Computed values

An O atom (bonded to 2 In and 2 Zn; 3.07 Å from the defect) at interstitial H (charge -1; as a hydroxyl; nearest metals Zn at 2.2 Å, Zn at 2.3 Å, In at 2.5 Å, In at 2.6 Å and In at 2.7 Å) in amorphous InGaZnO4 (cooled at 270 K/ps) was studied in r2SCAN (remark: not checked against measurements; a learned potential made the glass; metals trap two of the electrons, and in HSE06 such forms are almost never as stable as charge +1; includes a lasting rearrangement of the glass; without the cell's charged background, about 0.2 eV higher per unit of positive charge; with the core hole its sign may differ), where its initial-state O 1s binding-energy shift (relative to its element's mean in the defect-free film) equals 0.29 eV and its initial-state O 1s binding-energy shift (relative to the same atom without the defect) equals 0.27 eV.